DFT results

Task: estimate the GFN1-xTB (tight binding) result for HfSi3C4 (P-4m2) (remark: doubtful: the cell is unstable against strain in DFT).
Answer: shear modulus (Hill average) 53.72 GPa, Young's modulus (Hill average) 145.5 GPa, elastic constant C11 335.0 GPa, elastic constant C12 59.70 GPa, elastic constant C13 118.5 GPa and elastic constant C33 238.9 GPa

Q: What does AM05 give for monoclinic ordered Si0.75Ge0.25O2 (#5)?
A: The hole mass (harmonic mean over directions) is 2.385 m_e.

Task: estimate the GGA-PBEsol result for tetragonal Mg2PtAg (#123) (+5.4% shear deformation between [100] and [001]).
Answer: mean distance to the nearest neighbour 2.711 Å, shortest distance from Mg to its first shell of neighbours 2.677 Å and longest distance from Mg to its first shell of neighbours 3.272 Å

Q: What does GGA-PBEsol give for rhombohedral PtCuOSe (#160) ((10-10) in-plane biaxial strain of -0.5%)?
A: The volume is 14 Å³ per atom.